First-principles data

* FePd (iron palladium) (I41/amd, #141): DFT-r2SCAN net magnetic moment 1.76 μB/atom; vs experiment: FePd (disordered fcc, Fm-3m): saturation moment per atom = 1.5 μB (298 K, atomically disordered)
* PtBaSb (P-6m2, #187): Meep, on r2SCAN wire-grid extinction ratio at 365 nm 13.5 dB, wire-grid transmittance at 365 nm 71 %